{"formula": "Cu4Al7NiO16", "sg": "C2221", "case": "middle pair", "xc": "DFT-r2SCAN", "remark": "doubtful", "d_min(Ni–Ni) [angstrom]": 4.849}